Relaxed structures from a DFT study of Ta(NMe2)5 adsorbed on bare Ti(0001)

They can include metastable forms and reference structures, such as a clean host or a free molecule. Learned potentials proposed many of the starting structures, and made any amorphous part.

A slab (C10H30N5TaTi64, net moment 6.6 μB), relaxed in r2SCAN+rVV10 with the first 32 atoms held:
110
Lattice="11.7103 0 0 -5.8552 10.1414 0 0 0 31" pbc="T T F"
Ti 0 1.69 5
Ti 2.928 1.69 5
Ti 5.855 1.69 5
Ti 8.783 1.69 5
Ti -1.464 4.226 5
Ti 1.464 4.226 5
Ti 4.391 4.226 5
Ti 7.319 4.226 5
Ti -2.928 6.761 5
Ti 0 6.761 5
Ti 2.928 6.761 5
Ti 5.855 6.761 5
Ti -4.391 9.296 5
Ti -1.464 9.296 5
Ti 1.464 9.296 5
Ti 4.391 9.296 5
Ti 1.464 0.845 7.313
Ti 4.391 0.845 7.313
Ti 7.319 0.845 7.313
Ti 10.246 0.845 7.313
Ti 0 3.381 7.313
Ti 2.928 3.381 7.313
Ti 5.855 3.381 7.313
Ti 8.783 3.381 7.313
Ti -1.464 5.916 7.313
Ti 1.464 5.916 7.313
Ti 4.391 5.916 7.313
Ti 7.319 5.916 7.313
Ti -2.928 8.451 7.313
Ti 0 8.451 7.313
Ti 2.928 8.451 7.313
Ti 5.855 8.451 7.313
Ti 5.818 1.736 9.717
Ti 8.88 1.71 9.72
Ti 1.5 4.239 9.725
Ti -1.446 4.316 9.735
Ti -2.92 6.714 9.681
Ti 5.887 6.784 9.689
Ti 1.434 9.177 9.707
Ti -4.413 9.321 9.668
Ti -0.075 1.649 9.792
Ti 2.866 1.645 9.758
Ti 4.456 4.154 9.764
Ti 7.274 4.159 9.777
Ti -0.024 6.84 9.796
Ti 2.996 6.761 9.803
Ti -1.371 9.297 9.817
Ti 4.319 9.387 9.877
Ti 7.377 0.759 11.742
Ti -3.017 8.429 11.806
Ti 1.363 0.795 11.916
Ti 0.015 3.403 11.867
Ti 2.941 3.375 11.904
Ti 8.834 3.368 11.881
Ti 4.507 5.841 11.861
Ti 7.336 5.917 11.886
Ti 5.855 8.445 11.867
Ti 4.412 0.907 11.952
Ti 1.392 5.945 11.955
Ti -1.483 6.036 11.951
Ti 5.901 3.302 12.098
Ti 2.796 8.538 12.113
Ti -0.029 8.652 12.43
Ti 10.053 0.917 12.505
H -1.678 9.461 13.209
H 2.627 5.871 13.734
H 7.007 3.253 13.998
H 11.489 0.237 14.141
H 1.066 6.759 14.071
H 4.596 6.757 14.187
N 2.826 7.959 14.152
H 4.876 8.509 14.221
H 4.74 0.717 14.299
C 2.135 6.697 14.339
C -1.209 9.764 14.283
H 5.255 2.944 14.365
H 8.826 3.278 14.421
Ta 7.784 0.065 14.527
N 9.696 1.347 14.525
C 4.206 7.721 14.577
N -0.008 9.046 14.594
H -1.138 3.277 14.668
C 6.297 2.917 14.777
C 9.641 2.755 14.928
H -2.065 9.456 14.889
C 10.946 0.747 14.99
N 6.659 1.619 15.279
H -1.079 7.354 15.328
H -0.063 1.496 15.364
H 2.183 6.282 15.356
H 6.323 3.69 15.56
H 4.325 7.669 15.667
C -0.321 8.076 15.66
H 4.928 10.112 15.742
H 9.478 2.881 16.006
H 0.563 7.534 15.964
H 4.821 1.481 16.339
C 5.904 1.414 16.517
H -0.707 8.595 16.545
N 2.519 9.711 16.461
H 2.445 7.608 16.599
H 6.123 0.442 16.949
H 8.479 1.618 16.974
C 2.59 8.483 17.218
H 6.148 2.188 17.257
C 8.712 0.642 17.386
H 9.78 0.625 17.654
H 3.563 8.377 17.726
H 1.825 8.461 18.013
H 8.152 0.535 18.327

A slab (C10H30N5TaTi64, net moment 11.7 μB), relaxed in r2SCAN+rVV10 with the first 32 atoms held:
110
Lattice="11.7103 0 0 -5.8552 10.1414 0 0 0 31" pbc="T T F"
Ti 0 1.69 5
Ti 2.928 1.69 5
Ti 5.855 1.69 5
Ti 8.783 1.69 5
Ti -1.464 4.226 5
Ti 1.464 4.226 5
Ti 4.391 4.226 5
Ti 7.319 4.226 5
Ti -2.928 6.761 5
Ti 0 6.761 5
Ti 2.928 6.761 5
Ti 5.855 6.761 5
Ti -4.391 9.296 5
Ti -1.464 9.296 5
Ti 1.464 9.296 5
Ti 4.391 9.296 5
Ti 1.464 0.845 7.313
Ti 4.391 0.845 7.313
Ti 7.319 0.845 7.313
Ti 10.246 0.845 7.313
Ti 0 3.381 7.313
Ti 2.928 3.381 7.313
Ti 5.855 3.381 7.313
Ti 8.783 3.381 7.313
Ti -1.464 5.916 7.313
Ti 1.464 5.916 7.313
Ti 4.391 5.916 7.313
Ti 7.319 5.916 7.313
Ti -2.928 8.451 7.313
Ti 0 8.451 7.313
Ti 2.928 8.451 7.313
Ti 5.855 8.451 7.313
Ti 4.406 4.045 9.587
Ti 5.97 6.842 9.643
Ti 0.087 1.713 9.675
Ti 2.892 1.669 9.736
Ti 8.769 1.788 9.703
Ti 1.54 4.357 9.69
Ti 0.018 6.695 9.747
Ti 2.772 6.896 9.675
Ti -1.482 9.253 9.704
Ti 1.595 9.407 9.719
Ti 5.866 1.721 9.834
Ti -1.488 4.211 9.764
Ti 7.182 4.265 9.832
Ti -2.91 6.661 9.771
Ti -4.433 9.233 9.842
Ti 4.409 9.196 9.786
Ti 4.336 5.857 11.43
Ti 10.251 0.95 11.75
Ti 0.107 3.446 11.829
Ti 2.869 3.507 11.834
Ti 0.15 8.47 11.784
Ti 4.385 0.7 11.88
Ti 1.42 0.787 11.92
Ti 7.4 0.911 11.943
Ti 8.665 3.552 12.016
Ti -1.391 5.928 12.025
Ti -2.805 8.275 11.993
Ti 7.091 6.022 12.172
Ti 3.061 8.319 12.196
Ti 5.668 8.309 12.198
Ti 5.719 3.586 12.328
Ti 1.751 5.851 12.585
H 4.192 2.413 12.866
H -1.156 7.72 12.906
N -2.717 5.122 13.421
C -3.128 6.499 13.628
H 2.904 3.179 13.899
H 7.425 6.546 13.944
C 3.97 2.837 13.953
Ta 4.512 5.988 14.009
H 1.023 7.211 13.993
N 4.395 8.346 14.012
H 6.537 8.711 14.054
H 2.291 8.891 14.052
N 4.934 3.805 14.335
H 9.33 3.262 14.379
H 3.977 1.917 14.549
H -2.669 6.96 14.51
C -2.433 4.338 14.626
C 5.594 8.943 14.617
C 3.252 9.035 14.613
H 3.408 10.121 14.649
N 2.339 5.645 14.675
H 5.516 10.036 14.677
C 1.238 6.569 14.896
H -1.457 4.607 15.048
H 0.308 6.037 15.133
H 6.019 2.265 15.311
H 1.344 3.919 15.439
H 8.51 4.472 15.391
C 5.739 3.314 15.463
H 6.651 3.892 15.545
H 5.776 8.52 15.608
H 3.047 8.671 15.623
C 2.172 4.594 15.696
H 1.413 7.308 15.689
H 3.082 4.015 15.824
H 7.09 5.881 15.797
N 5.038 6.29 16.008
H 5.189 3.406 16.409
C 6.369 6.172 16.558
H 1.948 5.043 16.671
H 3.144 6.88 16.709
H 6.719 7.131 16.98
C 4.17 6.776 17.054
H 6.419 5.437 17.38
H 4.499 7.757 17.445
H 4.159 6.091 17.919

A slab (C10H30N5TaTi64, net moment 10.8 μB), relaxed in r2SCAN+rVV10 with the first 32 atoms held:
110
Lattice="11.7103 0 0 -5.8552 10.1414 0 0 0 31" pbc="T T F"
Ti 0 1.69 5
Ti 2.928 1.69 5
Ti 5.855 1.69 5
Ti 8.783 1.69 5
Ti -1.464 4.226 5
Ti 1.464 4.226 5
Ti 4.391 4.226 5
Ti 7.319 4.226 5
Ti -2.928 6.761 5
Ti 0 6.761 5
Ti 2.928 6.761 5
Ti 5.855 6.761 5
Ti -4.391 9.296 5
Ti -1.464 9.296 5
Ti 1.464 9.296 5
Ti 4.391 9.296 5
Ti 1.464 0.845 7.313
Ti 4.391 0.845 7.313
Ti 7.319 0.845 7.313
Ti 10.246 0.845 7.313
Ti 0 3.381 7.313
Ti 2.928 3.381 7.313
Ti 5.855 3.381 7.313
Ti 8.783 3.381 7.313
Ti -1.464 5.916 7.313
Ti 1.464 5.916 7.313
Ti 4.391 5.916 7.313
Ti 7.319 5.916 7.313
Ti -2.928 8.451 7.313
Ti 0 8.451 7.313
Ti 2.928 8.451 7.313
Ti 5.855 8.451 7.313
Ti 5.932 1.691 9.655
Ti 2.923 1.804 9.706
Ti -1.474 4.058 9.666
Ti 4.392 4.228 9.675
Ti 7.421 4.337 9.727
Ti 2.92 6.659 9.741
Ti 0.068 6.839 9.655
Ti -3.078 6.896 9.682
Ti -1.467 9.193 9.733
Ti 4.348 9.261 9.72
Ti 0.014 1.735 9.835
Ti 8.727 1.654 9.752
Ti 5.852 6.691 9.758
Ti 1.367 9.236 9.814
Ti -4.262 9.413 9.796
Ti 1.312 4.287 9.869
Ti -1.487 5.884 11.569
Ti 4.403 0.858 11.743
Ti 5.895 3.389 11.804
Ti 5.975 8.471 11.804
Ti 7.281 0.772 11.927
Ti 10.245 0.751 11.884
Ti 8.765 3.391 11.926
Ti 2.926 8.316 11.948
Ti 1.567 1.002 11.971
Ti 2.974 3.586 11.992
Ti 4.412 5.887 12.021
Ti 7.447 5.946 12.078
Ti 1.286 6.083 12.084
Ti -2.75 8.342 12.275
Ti -0.224 8.386 12.299
Ti -0.097 3.616 12.358
H 4.622 4.159 12.954
H 10.053 2.379 13.152
N 3.075 6.78 13.406
C 2.674 5.406 13.566
H 1.478 5.364 13.814
H 7.056 4.882 14.048
H 7.287 6.683 14.143
H -3.614 8.556 14.099
H 0.603 8.953 14.093
C 9.986 2.875 14.22
Ta -1.167 5.933 14.237
N -1.449 8.248 14.184
H 8.999 3.361 14.261
N -0.614 3.75 14.439
H 3.477 8.6 14.395
H 3.069 4.944 14.477
C 3.2 7.561 14.64
C 7.411 5.73 14.703
C -2.703 8.784 14.725
C -0.334 9.041 14.715
H -2.666 9.875 14.818
H -0.58 10.107 14.761
H 9.979 1.985 14.856
H 0.459 2.075 15.168
N -2.96 5.55 15.177
H 2.257 7.572 15.19
H 1.308 3.605 15.305
H 3.996 7.157 15.276
C 0.329 3.142 15.389
H 6.675 5.776 15.517
H -2.972 8.341 15.688
H -0.002 8.679 15.688
H 1.649 5.452 15.938
N -0.273 6.314 16.087
H 8.198 3.811 16.265
H -0.019 3.249 16.424
C 8.717 4.769 16.414
C 0.982 5.89 16.671
H -1.984 4.56 16.763
H -2.015 7.244 16.842
H 1.511 6.749 17.117
C -1.002 6.995 17.146
H 8.176 5.302 17.207
H 0.834 5.163 17.487
H -0.499 7.918 17.475
H -1.074 6.356 18.04

A slab (C10H30N5TaTi64, net moment 8.1 μB), relaxed in r2SCAN+rVV10 with the first 32 atoms held:
110
Lattice="11.7103 0 0 -5.8552 10.1414 0 0 0 31" pbc="T T F"
Ti 0 1.69 5
Ti 2.928 1.69 5
Ti 5.855 1.69 5
Ti 8.783 1.69 5
Ti -1.464 4.226 5
Ti 1.464 4.226 5
Ti 4.391 4.226 5
Ti 7.319 4.226 5
Ti -2.928 6.761 5
Ti 0 6.761 5
Ti 2.928 6.761 5
Ti 5.855 6.761 5
Ti -4.391 9.296 5
Ti -1.464 9.296 5
Ti 1.464 9.296 5
Ti 4.391 9.296 5
Ti 1.464 0.845 7.313
Ti 4.391 0.845 7.313
Ti 7.319 0.845 7.313
Ti 10.246 0.845 7.313
Ti 0 3.381 7.313
Ti 2.928 3.381 7.313
Ti 5.855 3.381 7.313
Ti 8.783 3.381 7.313
Ti -1.464 5.916 7.313
Ti 1.464 5.916 7.313
Ti 4.391 5.916 7.313
Ti 7.319 5.916 7.313
Ti -2.928 8.451 7.313
Ti 0 8.451 7.313
Ti 2.928 8.451 7.313
Ti 5.855 8.451 7.313
Ti -1.582 9.334 9.644
Ti 2.929 1.702 9.684
Ti 8.757 1.735 9.722
Ti 4.391 4.147 9.722
Ti 0.038 6.746 9.745
Ti 2.95 6.726 9.701
Ti -4.46 9.257 9.67
Ti 1.569 9.383 9.714
Ti 5.87 1.597 9.758
Ti -0.008 1.788 9.834
Ti 7.336 4.215 9.759
Ti -1.375 4.254 9.837
Ti -2.817 6.705 9.787
Ti 5.909 6.728 9.761
Ti 4.397 9.231 9.78
Ti 1.464 4.26 9.93
H 1.482 7.68 10.751
Ti 1.502 0.769 11.838
Ti -0.087 8.62 11.755
Ti 4.365 0.844 11.901
Ti 10.164 0.793 11.89
Ti 5.894 3.346 11.922
Ti 4.369 5.82 11.867
Ti 5.87 8.41 11.948
Ti -3.022 8.474 11.86
Ti 7.356 0.877 11.977
Ti 2.917 3.277 11.995
Ti 8.892 3.428 11.955
Ti 7.403 5.891 11.956
Ti 2.825 8.294 12.037
Ti -1.304 6.005 12.095
Ti 0.075 3.355 12.398
Ti 1.386 5.906 12.35
H 3.118 6.618 12.992
C 1.148 7.896 13.346
N -0.092 7.219 13.372
C 1.575 2.11 13.739
H 0.734 4.62 13.733
H 1.795 1.019 13.899
H 11.229 0.432 13.977
N 0.25 2.395 14.323
H 2.383 2.615 14.299
H 1.493 8.224 14.336
H -1.784 6.788 14.558
C -0.851 7.361 14.619
H 8.886 3.099 14.707
H 2.835 5.012 14.659
C -0.476 1.211 14.774
H 7.992 4.614 14.804
H -1.109 8.415 14.772
H 10.197 1.451 15.016
C 8.612 3.912 15.386
Ta -0.085 4.04 15.481
H -0.259 6.997 15.466
H 0.006 0.752 15.644
C 2.7 5.451 15.649
H 2.906 6.526 15.562
N -1.93 4.579 15.923
H 7.992 3.488 16.189
N 1.365 5.206 16.164
H 3.454 5.018 16.322
H -3.05 6.265 16.479
C -2.313 5.572 16.907
H 2.134 2.842 17.014
N 0.032 2.915 17.148
H -1.459 6.161 17.239
H 1.376 1.282 17.363
C 1.254 5.75 17.51
H 1.299 6.848 17.492
C 1.313 2.364 17.552
H 9.707 2.74 17.627
H 10.613 1.224 17.752
H -2.771 5.1 17.787
C -1.042 2.312 17.908
H 0.326 5.445 17.991
H 2.083 5.394 18.136
H 1.478 2.512 18.629
H -0.89 2.473 18.985

A slab (C10H30N5TaTi64, net moment 9.1 μB), relaxed in r2SCAN+rVV10 with the first 32 atoms held:
110
Lattice="11.7103 0 0 -5.8552 10.1414 0 0 0 31" pbc="T T F"
Ti 0 1.69 5
Ti 2.928 1.69 5
Ti 5.855 1.69 5
Ti 8.783 1.69 5
Ti -1.464 4.226 5
Ti 1.464 4.226 5
Ti 4.391 4.226 5
Ti 7.319 4.226 5
Ti -2.928 6.761 5
Ti 0 6.761 5
Ti 2.928 6.761 5
Ti 5.855 6.761 5
Ti -4.391 9.296 5
Ti -1.464 9.296 5
Ti 1.464 9.296 5
Ti 4.391 9.296 5
Ti 1.464 0.845 7.313
Ti 4.391 0.845 7.313
Ti 7.319 0.845 7.313
Ti 10.246 0.845 7.313
Ti 0 3.381 7.313
Ti 2.928 3.381 7.313
Ti 5.855 3.381 7.313
Ti 8.783 3.381 7.313
Ti -1.464 5.916 7.313
Ti 1.464 5.916 7.313
Ti 4.391 5.916 7.313
Ti 7.319 5.916 7.313
Ti -2.928 8.451 7.313
Ti 0 8.451 7.313
Ti 2.928 8.451 7.313
Ti 5.855 8.451 7.313
Ti -1.325 9.364 9.647
Ti -0.02 1.726 9.722
Ti -1.436 4.247 9.74
Ti 4.392 4.186 9.651
Ti 1.486 4.262 9.736
Ti -2.953 6.658 9.696
Ti -0.063 6.801 9.727
Ti 2.902 6.762 9.684
Ti -4.531 9.369 9.693
Ti 5.758 1.661 9.774
Ti 8.733 1.709 9.757
Ti 7.308 4.292 9.822
Ti 5.98 6.803 9.773
Ti 4.472 9.174 9.809
Ti 1.561 9.257 9.768
Ti 2.933 1.501 9.853
H 1.431 2.471 10.908
Ti -2.887 8.545 11.61
Ti 4.424 5.877 11.776
Ti 7.242 0.814 11.896
Ti 10.193 0.784 11.945
Ti 2.996 3.332 11.879
Ti 5.842 3.367 11.879
Ti -1.49 5.992 11.925
Ti 1.443 5.981 11.891
Ti -0.041 8.499 11.903
Ti 0.038 3.441 11.978
Ti 8.905 3.375 11.965
Ti 3.009 8.365 11.959
Ti 1.243 0.723 12.168
Ti 7.385 6.02 12.264
Ti 6.093 8.269 12.344
Ti 4.244 0.657 12.443
N -1.403 2.479 13.286
C -0.154 1.81 13.353
H -4.965 9.577 13.575
H 6.607 5.056 14.126
H 8.306 5.723 14.223
H -0.554 7.176 14.218
N 6.766 7.185 14.214
Ta -3.31 8.873 14.322
H 0.185 1.627 14.375
H 8.708 3.292 14.412
H 4.89 8.177 14.423
N 4.098 0.367 14.53
H 4.333 2.492 14.563
C 9.667 2.771 14.573
C 7.257 5.863 14.571
H 4.834 6.429 14.699
H -0.054 9.25 14.69
C 5.452 7.326 14.847
H 2.674 1.916 14.858
H 6.13 0.821 14.974
C 3.728 1.7 15.041
C 5.393 0.019 15.129
H 9.444 1.842 15.108
H -1.147 5.776 15.125
H -1.403 3.411 15.188
C -0.987 6.869 15.178
H 5.425 9.999 15.269
N -2.214 7.575 15.461
H 7.271 5.676 15.645
H 5.554 7.52 15.922
N -4.28 9.798 15.89
H -0.227 7.038 15.957
H 3.917 1.774 16.118
H -0.559 9.998 16.215
C -5.663 10.131 16.15
H 0.098 1.037 16.483
H -2.677 6.043 16.846
C -2.673 7.141 16.773
H -3.679 7.502 16.985
H 5.63 9.517 16.965
H -2.482 9.849 17.004
C -3.538 10.093 17.107
H 2.228 1.014 17.375
H -2.003 7.5 17.567
H -3.935 9.521 17.959

A slab (C10H30N5TaTi64, net moment 9.1 μB), relaxed in rev-vdW-DF2 with the first 32 atoms held:
110
Lattice="11.6682 0 0 -5.8341 10.1049 0 0 0 30.8884" pbc="T T F"
Ti 0 1.684 4.982
Ti 2.917 1.684 4.982
Ti 5.834 1.684 4.982
Ti 8.751 1.684 4.982
Ti -1.459 4.211 4.982
Ti 1.459 4.211 4.982
Ti 4.375 4.211 4.982
Ti 7.293 4.211 4.982
Ti -2.917 6.737 4.982
Ti 0 6.737 4.982
Ti 2.917 6.737 4.982
Ti 5.834 6.737 4.982
Ti -4.375 9.262 4.982
Ti -1.459 9.262 4.982
Ti 1.459 9.262 4.982
Ti 4.375 9.262 4.982
Ti 1.459 0.842 7.287
Ti 4.375 0.842 7.287
Ti 7.293 0.842 7.287
Ti 10.209 0.842 7.287
Ti 0 3.369 7.287
Ti 2.918 3.369 7.287
Ti 5.834 3.369 7.287
Ti 8.751 3.369 7.287
Ti -1.459 5.895 7.287
Ti 1.459 5.895 7.287
Ti 4.375 5.895 7.287
Ti 7.293 5.895 7.287
Ti -2.917 8.421 7.287
Ti 0 8.421 7.287
Ti 2.918 8.421 7.287
Ti 5.834 8.421 7.287
Ti 5.765 1.748 9.632
Ti 4.41 4.124 9.622
Ti -1.428 4.321 9.624
Ti -2.899 6.66 9.625
Ti 1.412 9.174 9.626
Ti -4.397 9.297 9.601
Ti -0.056 1.645 9.716
Ti 2.818 1.66 9.656
Ti 8.862 1.711 9.651
Ti 7.201 4.131 9.698
Ti 1.538 4.25 9.661
Ti -0.029 6.823 9.688
Ti 5.86 6.786 9.652
Ti -1.377 9.264 9.733
Ti 2.987 6.783 9.758
Ti 4.309 9.372 9.765
Ti 7.306 0.829 11.653
Ti -0.009 3.427 11.746
Ti 8.802 3.398 11.742
Ti -3.039 8.363 11.718
Ti 1.346 0.782 11.825
Ti 4.343 0.881 11.849
Ti 2.988 3.338 11.827
Ti 4.472 5.72 11.754
Ti 7.285 5.847 11.809
Ti 5.802 8.462 11.799
Ti -1.434 6 11.859
Ti 1.385 5.961 11.85
Ti 2.755 8.632 12.018
Ti 5.797 3.289 12.118
Ti 10.039 1.028 12.415
Ti -0.008 8.639 12.367
H -1.701 9.402 13.166
H 2.775 5.975 13.495
H 4.84 7.145 13.637
H 6.938 3.374 13.905
H 1.2 6.786 13.991
H -0.187 0.469 14.062
H 5.153 2.884 14.109
N 2.923 8.069 14.057
H 4.688 0.742 14.218
H 8.731 3.458 14.235
C 2.294 6.766 14.185
C -1.205 9.743 14.226
Ta 7.775 0.152 14.439
N 9.648 1.54 14.417
C 4.33 7.854 14.38
H 4.912 8.779 14.371
N 0.03 9.064 14.521
C 6.18 2.956 14.623
H -1.223 3.499 14.67
C 9.503 2.943 14.83
C 10.925 1.006 14.898
H -2.041 9.421 14.867
N 6.603 1.709 15.185
H -0.056 1.8 15.228
H 2.446 6.281 15.173
H -0.99 7.345 15.296
H 6.038 3.741 15.391
H 4.487 7.352 15.355
C -0.221 8.081 15.599
H 10.799 0.255 15.695
H 9.214 3.054 15.892
H 0.69 7.541 15.859
H 4.767 1.537 16.27
C 5.862 1.512 16.44
H 2.621 7.665 16.444
N 2.569 9.784 16.371
H -0.571 8.596 16.512
H 6.117 0.551 16.898
H 8.414 1.731 16.927
C 2.8 8.537 17.074
H 6.089 2.319 17.163
C 8.69 0.75 17.322
H 3.84 8.472 17.461
H 9.765 0.775 17.594
H 2.134 8.454 17.959
H 8.131 0.595 18.268

A slab (C10H30N5TaTi64, net moment 2.4 μB), relaxed in vdW-DF2 with the first 32 atoms held:
110
Lattice="11.8977 0 0 -5.9488 10.3037 0 0 0 31.496" pbc="T T F"
Ti 0 1.717 5.08
Ti 2.975 1.717 5.08
Ti 5.949 1.717 5.08
Ti 8.924 1.717 5.08
Ti -1.487 4.294 5.08
Ti 1.487 4.294 5.08
Ti 4.461 4.294 5.08
Ti 7.436 4.294 5.08
Ti -2.975 6.869 5.08
Ti 0 6.869 5.08
Ti 2.975 6.869 5.08
Ti 5.949 6.869 5.08
Ti -4.461 9.445 5.08
Ti -1.487 9.445 5.08
Ti 1.487 9.445 5.08
Ti 4.461 9.445 5.08
Ti 1.487 0.859 7.43
Ti 4.461 0.859 7.43
Ti 7.436 0.859 7.43
Ti 10.41 0.859 7.43
Ti 0 3.435 7.43
Ti 2.975 3.435 7.43
Ti 5.949 3.435 7.43
Ti 8.924 3.435 7.43
Ti -1.487 6.011 7.43
Ti 1.487 6.011 7.43
Ti 4.461 6.011 7.43
Ti 7.436 6.011 7.43
Ti -2.975 8.586 7.43
Ti 0 8.586 7.43
Ti 2.975 8.586 7.43
Ti 5.949 8.586 7.43
Ti 2.884 1.69 9.836
Ti 5.962 1.746 9.839
Ti 4.455 4.177 9.793
Ti -1.452 4.395 9.806
Ti -2.973 6.819 9.807
Ti 5.978 6.905 9.847
Ti -0.042 6.953 9.831
Ti -4.461 9.491 9.774
Ti -0.078 1.675 9.891
Ti 9.002 1.724 9.861
Ti 1.544 4.293 9.868
Ti 7.351 4.265 9.896
Ti 3.041 6.91 9.946
Ti 1.456 9.35 9.874
Ti -1.398 9.432 9.935
Ti 4.381 9.539 9.979
Ti 1.374 0.819 12.038
Ti 7.523 0.783 12.023
Ti 4.446 0.915 12.033
Ti 9.016 3.448 11.958
Ti -0.053 3.454 11.992
Ti 4.572 5.838 11.96
Ti 1.362 6.101 12.02
Ti -3.061 8.555 11.962
Ti 5.983 8.649 11.996
Ti 3.023 3.377 12.064
Ti 5.894 3.402 12.144
Ti 7.476 6.026 12.072
Ti -1.459 6.136 12.051
Ti 2.858 8.69 12.331
Ti 10.26 1.003 12.75
Ti 0.06 8.75 12.669
H -1.666 9.666 13.708
H 2.984 5.946 13.962
H 7.203 3.098 14.315
H 1.438 6.732 14.378
H 4.978 6.955 14.41
N 3.125 8.055 14.39
H 5.159 8.718 14.393
H 9.202 3.205 14.625
C 2.508 6.725 14.604
H 4.973 0.674 14.724
C -1.143 9.904 14.704
C 4.55 7.9 14.792
N 10.107 1.265 14.893
N 0.09 9.107 14.887
Ta 2.115 10.278 14.964
H 5.582 3.046 15.055
H -1.007 3.253 15.129
C 6.66 2.903 15.242
H 0.321 1.308 15.302
C 9.942 2.714 15.252
H -1.924 9.638 15.421
H 2.631 6.329 15.622
H -1.059 7.425 15.592
C 11.31 0.828 15.688
N 6.944 1.545 15.735
H 5.504 10.06 15.66
H 4.69 7.889 15.88
C -0.218 8.052 15.911
H 6.965 3.669 15.972
H 0.635 7.411 16.084
H 9.626 2.831 16.298
H 11.204 1.125 16.736
H 5.085 1.559 16.793
H 2.524 7.602 16.944
H -0.48 8.521 16.868
N 2.658 9.724 16.935
C 6.151 1.379 16.985
H 6.265 0.38 17.394
H 8.86 1.447 17.567
C 2.762 8.421 17.606
H 6.468 2.108 17.741
C 8.932 0.438 17.961
H 3.773 8.253 18.012
H 9.949 0.289 18.35
H 2.068 8.372 18.461
H 8.249 0.355 18.82

A slab (C10H30N5TaTi64, net moment 9.2 μB), relaxed in rev-vdW-DF2 with the first 32 atoms held:
110
Lattice="11.6682 0 0 -5.8341 10.1049 0 0 0 30.8884" pbc="T T F"
Ti 0 1.684 4.982
Ti 2.917 1.684 4.982
Ti 5.834 1.684 4.982
Ti 8.751 1.684 4.982
Ti -1.459 4.211 4.982
Ti 1.459 4.211 4.982
Ti 4.375 4.211 4.982
Ti 7.293 4.211 4.982
Ti -2.917 6.737 4.982
Ti 0 6.737 4.982
Ti 2.917 6.737 4.982
Ti 5.834 6.737 4.982
Ti -4.375 9.262 4.982
Ti -1.459 9.262 4.982
Ti 1.459 9.262 4.982
Ti 4.375 9.262 4.982
Ti 1.459 0.842 7.287
Ti 4.375 0.842 7.287
Ti 7.293 0.842 7.287
Ti 10.209 0.842 7.287
Ti 0 3.369 7.287
Ti 2.918 3.369 7.287
Ti 5.834 3.369 7.287
Ti 8.751 3.369 7.287
Ti -1.459 5.895 7.287
Ti 1.459 5.895 7.287
Ti 4.375 5.895 7.287
Ti 7.293 5.895 7.287
Ti -2.917 8.421 7.287
Ti 0 8.421 7.287
Ti 2.918 8.421 7.287
Ti 5.834 8.421 7.287
Ti 4.386 4.185 9.548
Ti -2.929 6.627 9.621
Ti 2.863 6.753 9.607
Ti 1.585 9.243 9.642
Ti -4.521 9.338 9.625
Ti -1.315 9.344 9.599
Ti -0.025 1.716 9.677
Ti 5.711 1.671 9.688
Ti 8.676 1.734 9.675
Ti -1.462 4.23 9.658
Ti 1.458 4.26 9.664
Ti 7.271 4.277 9.722
Ti -0.067 6.746 9.684
Ti 5.978 6.779 9.704
Ti 4.443 9.103 9.739
Ti 2.917 1.509 9.806
H 1.423 2.467 10.848
Ti -2.882 8.489 11.539
Ti 5.795 3.354 11.747
Ti 4.424 5.848 11.654
Ti 7.167 0.781 11.76
Ti 10.128 0.767 11.83
Ti 3.031 3.386 11.774
Ti 1.495 5.922 11.828
Ti 0.01 8.503 11.79
Ti 0.022 3.436 11.888
Ti 8.841 3.376 11.883
Ti -1.496 5.96 11.867
Ti 2.964 8.335 11.862
Ti 1.22 0.705 12.102
Ti 7.39 5.977 12.215
Ti 6.041 8.214 12.291
Ti 4.224 0.66 12.386
N 10.229 2.455 13.197
C -0.185 1.799 13.27
H -4.958 9.526 13.511
H 3.937 2.305 13.724
H 6.515 5.013 14.097
H -0.555 7.089 14.116
H 8.245 5.64 14.171
N 6.73 7.143 14.171
H 0.153 1.614 14.302
H 8.591 3.242 14.305
H 4.839 8.159 14.255
Ta -3.295 8.804 14.258
N 4.131 0.275 14.47
C 9.562 2.728 14.481
C 7.193 5.808 14.534
H 4.763 6.4 14.571
C 3.739 1.66 14.678
C 5.383 7.303 14.73
H 0.011 9.151 14.731
H 6.155 0.778 14.935
H 2.676 1.776 14.924
H 9.336 1.784 15.005
H -1.478 3.374 15.118
H -1.141 5.685 15.053
C -0.974 6.786 15.094
C -0.416 10.082 15.126
H 5.417 9.941 15.243
H 4.371 2.174 15.42
N -2.189 7.507 15.403
H 7.227 5.629 15.619
H 5.42 7.533 15.811
N -4.217 9.8 15.825
H -0.184 6.956 15.857
C -5.609 10.096 16.116
H -0.536 9.973 16.223
H 0.108 1.045 16.448
C -2.622 7.117 16.741
H -2.667 6.013 16.842
H -2.383 9.903 16.898
C 2.396 0.074 17
H -3.612 7.526 16.98
H 5.676 9.47 16.95
H 2.337 1.165 17.187
H -1.904 7.469 17.51
H -3.83 9.683 17.911
